Relaxed structures from a DFT study of CH adsorbed on Si-terminated tetragonal WSi2(112) precovered with 14.5 Si per nm²

They can include metastable forms and reference structures, such as a clean host or a free molecule. Learned potentials proposed many of the starting structures, and made any amorphous part.

A slab (CHSi78W24), relaxed in rev-vdW-DF2 with the first 48 atoms held:
104
Lattice="12.8777 0 0 -3.2607 9.6582 0 0 0 25" pbc="T T F"
Si 3.079 3.092 6
Si 9.518 3.092 6
Si -0.154 6.311 6
Si 6.285 6.311 6
Si 3.051 9.531 6
Si 9.49 9.531 6
Si 5.51 2.3 6.67
Si 11.949 2.3 6.67
Si 2.276 5.519 6.67
Si 8.715 5.519 6.67
Si -0.957 8.739 6.67
Si 5.482 8.739 6.67
W 1.479 1.485 7.322
W 7.918 1.485 7.322
W 4.685 4.705 7.322
W 11.124 4.705 7.322
W 1.451 7.924 7.322
W 7.89 7.924 7.322
Si 3.887 0.671 7.973
Si 10.326 0.671 7.973
Si 0.654 3.89 7.973
Si 7.093 3.89 7.973
Si 3.86 7.109 7.973
Si 10.299 7.109 7.973
Si 3.085 3.098 8.643
Si 9.524 3.098 8.643
Si -0.148 6.317 8.643
Si 6.29 6.317 8.643
Si 3.057 9.537 8.643
Si 9.496 9.537 8.643
W 5.493 2.283 9.294
W 11.932 2.283 9.294
W 2.26 5.503 9.294
W 8.699 5.503 9.294
W -0.973 8.722 9.294
W 5.465 8.722 9.294
Si 1.462 1.468 9.946
Si 7.901 1.468 9.946
Si 4.668 4.688 9.946
Si 11.107 4.688 9.946
Si 1.435 7.907 9.946
Si 7.874 7.907 9.946
Si 3.893 0.676 10.616
Si 10.332 0.676 10.616
Si 0.66 3.896 10.616
Si 7.099 3.896 10.616
Si 3.866 7.115 10.616
Si 10.304 7.115 10.616
W 9.488 9.531 11.238
W 3.084 3.081 11.335
W 9.512 3.083 11.259
W -0.152 6.331 11.307
W 6.278 6.319 11.338
W 3.042 9.515 11.317
Si 5.504 2.251 11.903
Si 11.922 2.281 11.901
Si 2.257 5.497 11.921
Si 8.71 5.504 11.885
Si 5.471 8.717 11.907
Si -1.028 8.739 11.952
Si 7.95 7.99 12.539
Si 1.429 1.459 12.6
Si 4.689 4.705 12.605
Si 11.101 4.684 12.629
Si 7.935 1.473 12.677
Si 1.437 7.933 12.681
W 10.364 0.7 13.226
W 0.643 3.93 13.196
W 7.137 3.88 13.186
W 10.302 7.088 13.237
W 3.87 0.678 13.326
W 3.849 7.101 13.344
Si 9.578 3.118 13.843
Si -0.217 6.262 13.871
Si 3.057 9.552 13.862
Si 2.933 3.061 13.998
Si 6.306 6.242 13.951
Si -0.513 1.875 14.444
Si 5.37 2.705 14.485
Si 8.709 5.488 14.483
Si 5.448 9.007 14.49
Si 2.137 5.586 14.591
Si -0.998 8.61 14.592
Si 8.801 8.735 14.738
Si 2.615 1.301 15.669
Si -0.453 4.146 15.673
Si 4.776 5.891 15.735
Si 9.688 1.441 15.793
Si 7.758 3.24 15.769
Si 10.729 6 15.815
Si 4.819 0.503 15.932
Si 7.244 7.243 16.024
Si 3.734 7.933 16.013
Si 0.432 0.498 16.282
Si 3.71 3.812 16.298
Si 0.714 7.127 16.454
C 2.041 8.462 16.651
Si 5.673 2.472 16.932
Si 1.52 4.951 16.908
Si 8.585 5.322 16.924
Si 5.679 8.965 16.932
Si 11.704 2.213 16.972
Si -1.404 8.029 16.959
H 2.137 8.616 17.746

A slab (CHSi78W24), relaxed in rev-vdW-DF2 with the first 48 atoms held:
104
Lattice="12.8777 0 0 -3.2607 9.6582 0 0 0 25" pbc="T T F"
Si 3.079 3.092 6
Si 9.518 3.092 6
Si -0.154 6.311 6
Si 6.285 6.311 6
Si 3.051 9.531 6
Si 9.49 9.531 6
Si 5.51 2.3 6.67
Si 11.949 2.3 6.67
Si 2.276 5.519 6.67
Si 8.715 5.519 6.67
Si -0.957 8.739 6.67
Si 5.482 8.739 6.67
W 1.479 1.485 7.322
W 7.918 1.485 7.322
W 4.685 4.705 7.322
W 11.124 4.705 7.322
W 1.451 7.924 7.322
W 7.89 7.924 7.322
Si 3.887 0.671 7.973
Si 10.326 0.671 7.973
Si 0.654 3.89 7.973
Si 7.093 3.89 7.973
Si 3.86 7.109 7.973
Si 10.299 7.109 7.973
Si 3.085 3.098 8.643
Si 9.524 3.098 8.643
Si -0.148 6.317 8.643
Si 6.29 6.317 8.643
Si 3.057 9.537 8.643
Si 9.496 9.537 8.643
W 5.493 2.283 9.294
W 11.932 2.283 9.294
W 2.26 5.503 9.294
W 8.699 5.503 9.294
W -0.973 8.722 9.294
W 5.465 8.722 9.294
Si 1.462 1.468 9.946
Si 7.901 1.468 9.946
Si 4.668 4.688 9.946
Si 11.107 4.688 9.946
Si 1.435 7.907 9.946
Si 7.874 7.907 9.946
Si 3.893 0.676 10.616
Si 10.332 0.676 10.616
Si 0.66 3.896 10.616
Si 7.099 3.896 10.616
Si 3.866 7.115 10.616
Si 10.304 7.115 10.616
W 9.492 9.533 11.229
W 3.082 3.085 11.347
W 9.516 3.083 11.273
W -0.156 6.327 11.295
W 6.285 6.316 11.333
W 3.037 9.514 11.321
Si 5.507 2.254 11.894
Si 11.928 2.294 11.898
Si 2.258 5.505 11.92
Si 8.715 5.495 11.879
Si -1.018 8.738 11.898
Si 5.464 8.717 11.911
Si 7.955 7.994 12.541
Si 1.423 1.464 12.613
Si 4.707 4.705 12.63
Si 7.925 1.454 12.684
Si 11.112 4.687 12.651
Si 1.44 7.938 12.682
W 10.38 0.695 13.226
W 0.637 3.942 13.224
W 7.145 3.866 13.197
W 10.298 7.089 13.225
W 3.869 0.683 13.324
W 3.874 7.105 13.323
Si 9.582 3.111 13.858
Si 6.36 6.24 13.917
Si -0.227 6.311 13.858
Si 2.998 3.144 13.963
Si 2.992 9.512 14.022
Si -0.467 1.817 14.407
Si -1.085 8.742 14.418
Si 5.496 2.499 14.487
Si 8.721 5.502 14.486
Si 5.431 9.036 14.476
Si 2.029 5.809 14.587
Si 8.802 8.747 14.755
Si 2.606 1.48 15.611
Si -0.483 4.114 15.649
Si 4.837 5.938 15.677
Si 9.699 1.445 15.787
Si 7.788 3.229 15.793
Si 10.816 6.072 15.822
Si 7.239 7.223 16.035
Si 3.666 7.933 16.034
Si 4.623 0.286 16.072
Si 3.811 3.81 16.206
Si 0.499 0.465 16.331
Si -1.244 8.214 16.687
Si 1.578 4.726 16.818
Si 5.639 2.338 16.914
Si 8.642 5.36 16.904
Si 1.702 7.005 16.874
Si 5.666 8.956 16.904
Si 11.727 2.156 16.954
C 0.58 8.497 17.178
H 0.715 8.826 18.227

A slab (CHSi78W24), relaxed in rev-vdW-DF2 with the first 48 atoms held:
104
Lattice="12.8777 0 0 -3.2607 9.6582 0 0 0 25" pbc="T T F"
Si 3.079 3.092 6
Si 9.518 3.092 6
Si -0.154 6.311 6
Si 6.285 6.311 6
Si 3.051 9.531 6
Si 9.49 9.531 6
Si 5.51 2.3 6.67
Si 11.949 2.3 6.67
Si 2.276 5.519 6.67
Si 8.715 5.519 6.67
Si -0.957 8.739 6.67
Si 5.482 8.739 6.67
W 1.479 1.485 7.322
W 7.918 1.485 7.322
W 4.685 4.705 7.322
W 11.124 4.705 7.322
W 1.451 7.924 7.322
W 7.89 7.924 7.322
Si 3.887 0.671 7.973
Si 10.326 0.671 7.973
Si 0.654 3.89 7.973
Si 7.093 3.89 7.973
Si 3.86 7.109 7.973
Si 10.299 7.109 7.973
Si 3.085 3.098 8.643
Si 9.524 3.098 8.643
Si -0.148 6.317 8.643
Si 6.29 6.317 8.643
Si 3.057 9.537 8.643
Si 9.496 9.537 8.643
W 5.493 2.283 9.294
W 11.932 2.283 9.294
W 2.26 5.503 9.294
W 8.699 5.503 9.294
W -0.973 8.722 9.294
W 5.465 8.722 9.294
Si 1.462 1.468 9.946
Si 7.901 1.468 9.946
Si 4.668 4.688 9.946
Si 11.107 4.688 9.946
Si 1.435 7.907 9.946
Si 7.874 7.907 9.946
Si 3.893 0.676 10.616
Si 10.332 0.676 10.616
Si 0.66 3.896 10.616
Si 7.099 3.896 10.616
Si 3.866 7.115 10.616
Si 10.304 7.115 10.616
W 9.486 9.53 11.231
W 3.086 3.092 11.339
W 9.513 3.082 11.259
W -0.154 6.325 11.3
W 3.047 9.511 11.321
W 6.275 6.319 11.351
Si 5.505 2.263 11.9
Si 11.923 2.268 11.903
Si 2.248 5.501 11.926
Si 8.713 5.512 11.887
Si -1.025 8.745 11.938
Si 5.474 8.705 11.931
Si 1.433 1.452 12.586
Si 4.69 4.721 12.615
Si 11.105 4.673 12.627
Si 7.957 7.99 12.56
Si 7.961 1.486 12.656
Si 1.411 7.941 12.652
W 10.368 0.688 13.243
W 0.645 3.889 13.183
W 7.142 3.884 13.192
W 10.332 7.087 13.231
W 3.871 0.709 13.287
W 3.793 7.122 13.36
Si 9.586 3.12 13.843
Si -0.199 6.222 13.873
Si 3.082 9.63 13.879
Si 2.953 3.05 13.998
Si 6.309 6.209 14.008
Si -0.502 1.841 14.46
Si 5.423 2.648 14.502
Si 8.732 5.501 14.479
Si 5.42 9.005 14.495
Si 2.156 5.491 14.588
Si -0.919 8.589 14.567
Si 8.883 8.715 14.751
Si 2.648 1.238 15.628
Si -0.466 4.085 15.645
Si 4.67 6.107 15.736
Si 9.685 1.439 15.78
Si 7.791 3.273 15.765
Si 10.789 6.011 15.791
Si 2.725 8.037 15.773
Si 4.927 0.571 15.977
Si 7.41 7.212 15.999
Si 3.755 3.906 16.23
Si 0.454 0.5 16.311
Si 0.734 6.948 16.314
Si 5.706 8.721 16.814
Si 1.509 4.798 16.911
Si 8.677 5.309 16.927
C 4.152 7.552 16.908
Si -1.268 8.045 16.948
Si 11.693 2.193 16.997
Si 5.71 2.586 16.97
H 3.87 7.247 17.929
